Calculated properties

When a fluorine interstitial (F_{i}) in ordered inverse spinel Zn2SnO4 (space group No. 91) is calculated with DD-RSH-CAM (remark: a lower state may be missing; the carriers may be the host's own; a charge may not be stable; the host's gap may be too wide; the guest may have taken a host atom's site; this method missed its lab check), the charge-state transition level (2+/3+) referenced to the VBM is 0.88 eV and the charge-state transition level (2+/3+) under the CBM is 3.90 eV.
We ran r2SCAN+rVV10 with HSE06 band edges on iridium at the aluminum position (Ir_{Al}) in cubic ordered In0.75Al0.25As (space group No. 215) (an ordered alloy) (remark: spin-orbit coupling matters here, and is left out; less sure for a partly filled d or f shell) and found that its charge-state transition level (+/2+) referenced to the VBM is 0.34 eV, its charge-state transition level (+/2+) under the CBM is 0.70 eV, its charge-state transition level (0/+) referenced to the VBM is 0.69 eV and its charge-state transition level (0/+) under the CBM is 0.35 eV.
We ran r²SCAN on the germanium-hydrogen pair (Ge_{Si}–H_{i}) in low quartz (SiO2) (net spin 1 μB at charge 0 and 0 μB at charge -1) (remark: it has rearranged away from the named sites; one charge is never the lowest (negative U); this method missed its lab check) and found that its charge-state transition level (-/0) referenced to the VBM is 3.67 eV and its charge-state transition level (-/0) under the CBM is 2.93 eV.
When ruthenium at the gallium position (Ru_{Ga}) in zinc blende GaP (space group No. 216) (in its lowest form at each charge) is calculated with r²SCAN (remark: not checked against measurements), the charge-state transition level (0/+) referenced to the VBM is 0.72 eV, the ∂(ε(+1/0) − E_VBM)/∂P is -6 meV/GPa and the pressure coefficient of the energy separation from the (+1/0) level up to the CBM is -13 meV/GPa.
When phosphorus at the silicon position (P_{Si}) in β-Si3N4 is calculated with DD-RSH-CAM (remark: an unsure finite-size correction; the carriers may be the host's own; a charge may not be stable; this method missed its lab check), the charge-state transition level (5-/3-) referenced to the VBM is 6.47 eV and the charge-state transition level (5-/3-) under the CBM is 0.40 eV.
We ran HISS on C on Si's site next to interstitial Cl in diamond cubic Si (space group Fd-3m) (net spin 1 μB at charge 0 and 0 μB at charge -1, in a metastable form at charge 0) (remark: it has rearranged away from the named sites; this method missed its lab check) and found that its charge-state transition level (-/0) referenced to the VBM is 1.34 eV and its charge-state transition level (-/0) under the CBM is 0.08 eV.
When silver at the silicon position (Ag_{Si}) in 3C-SiC (space group No. 216) (net spin 2 μB at charge +1 and 3 μB at charge 0) is calculated with DD-r2SCAN, the charge-state transition level (0/+) referenced to the VBM is 0.50 eV and the charge-state transition level (0/+) under the CBM is 2.10 eV.
We ran G₀W₀@r2SCAN + r2SCAN relaxation energies on palladium at the silicon position (Pd_{Si}) in orthorhombic Si2CN4 (space group No. 41) (remark: less sure for a partly filled d or f shell; the host's gap may be too narrow; not converged with the cell's size; not checked against measurements) and found that its charge-state transition level (-/0) referenced to the VBM is 2.17 eV.
When fluorine at the oxygen position (F_{O}) in wurtzite BeO (net spin 0 μB at charge +1 and 1 μB at charge 0) is calculated with DD-r2SCAN (remark: one charge is never the lowest (negative U)), the charge-state transition level (0/+) referenced to the VBM is 9.49 eV and the charge-state transition level (0/+) under the CBM is 2.22 eV.
When substitutional bismuth on the aluminum site in GaAlSb2 (space group P-4m2) (alloy with ordered site occupancies) is calculated with G₀W₀@r2SCAN + r2SCAN+rVV10 relaxation energies (remark: spin-orbit coupling matters here, and is left out; not converged with the cell's size; not checked against measurements), the charge-state transition level (0/+) referenced to the VBM is 0.63 eV.
When OH on Se's site in free-standing monolayer SnSe (puckered) is calculated with HSE (remark: one charge is never the lowest in HSE06 (negative U); such values missed their lab check), the charge-state transition level (0/+) referenced to the VBM is 1.19 eV, the charge-state transition level (0/+) under the CBM is 0.41 eV, the ε(+1/0) vs. vacuum is -3.58 eV, the charge-state transition level (-/0) referenced to the VBM is 0.94 eV, the charge-state transition level (-/0) under the CBM is 0.66 eV and the ε(0/-1) vs. vacuum is -3.83 eV.
We ran HSE on rhodium at the germanium position (Rh_{Ge}) in argutite (GeO2) (net spin 1 μB at charge 0 and 0 μB at charge -1) and found that its charge-state transition level (-/0) referenced to the VBM is 1.92 eV and its charge-state transition level (-/0) under the CBM is 1.85 eV.